First-principles data

p(2×2) asymmetric-dimer model of clean Si(100), one impact of a neutral 25 eV Ar atom, incident along the normal, aimed at a point 0.1 Å from the middle of the widest gap between the top atoms, on a line that passes 2.00 Å from Si 1.4 Å below the top and 0.10 Å from Si 2.7 Å below the top, slab at 0 K, at the moment of the greatest force on the projectile
functional: PBEsol on r2SCAN geometries
remark: not checked against measurements; one trajectory, not a mean
potential energy relative to the slab at rest and the projectile at infinity: 12.56 eV

bare W(100) slab, one impact of a neutral 15 eV He atom, incident along the normal, on a line that passes 0.42 Å from W at the top and 1.76 Å from W 1.5 Å below the top, slab at 0 K, at the moment of the greatest force on the projectile
functional: r²SCAN
remark: not checked against measurements; one trajectory, not a mean
potential energy relative to the slab at rest and the projectile at infinity: 13.16 eV

fluorinated (-111) surface of monoclinic HfO2 with 18.3 fluorine atoms per square nanometer, one impact of a neutral 50 eV Ar atom, incident along the normal, aimed at a point 0.1 Å from the middle of the widest gap between the top atoms, on a line that passes 1.73 Å from F 1.0 Å above the top and 1.85 Å from F 0.3 Å above the top, slab at 0 K, at the moment of the greatest force on the projectile
functional: r²SCAN
remark: not checked against measurements; one trajectory, not a mean
potential energy relative to the slab at rest and the projectile at infinity: 36.28 eV

rearranged form of amorphous SiO2 with F, one impact of a neutral 5 eV H atom, incident along the normal, on a line that passes 0.56 Å from F 1.4 Å below the top and 0.92 Å from Si 2.3 Å below the top, slab at 0 K, at the moment of the greatest force on the projectile
functional: r2SCAN+rVV10 on r2SCAN geometries
remark: not checked against measurements; one trajectory, not a mean; a learned potential made the glass
potential energy relative to the slab at rest and the projectile at infinity: 3.64 eV

bare Pt(111), one impact of a neutral 14.3 eV Xe atom, incident at 45° from the normal, on a line that passes 1.09 Å from Pt at the top and 1.00 Å from Pt at the top, slab at 0 K, at the moment of the greatest force on the projectile
functional: r2SCAN+rVV10 on r2SCAN geometries
remark: not checked against measurements; one trajectory, not a mean
potential energy relative to the slab at rest and the projectile at infinity: 5.82 eV

(0001) facet of a graphite crystal, one impact of a neutral 30 eV Ar atom, incident along the normal, on a line that passes 0.08 Å from C at the top and 1.36 Å from C at the top, slab at 0 K, at the moment of the greatest force on the projectile
functional: r2SCAN+rVV10 on r2SCAN geometries
remark: not checked against measurements; one trajectory, not a mean
potential energy relative to the slab at rest and the projectile at infinity: 15.28 eV

monolayer of MoS2, one impact of a neutral 5 eV Cl atom, incident along the normal, aimed at a point 0.1 Å from the highest Mo atom, on a line that passes 1.77 Å from S at the top and 1.80 Å from S at the top, slab at 0 K, at the moment of the greatest force on the projectile
functional: PBEsol on r2SCAN geometries
remark: not checked against measurements; one trajectory, not a mean
potential energy relative to the slab at rest and the projectile at infinity: 2.70 eV

bare Mo(110) slab, one impact of a neutral 25 eV H atom, normally incident on a substrate at 0 K, aimed 0.1 Å off the outermost molybdenum atom, along a line 0.10 Å from top-layer molybdenum and 1.47 Å from molybdenum 2.1 Å beneath the top, when the projectile experiences its largest force
functional: r2SCAN+rVV10 on r2SCAN geometries
remark: not checked against measurements; one trajectory, not a mean; leaves out the loss to the electrons, which may be larger
potential energy relative to the slab at rest and the projectile at infinity: 24.62 eV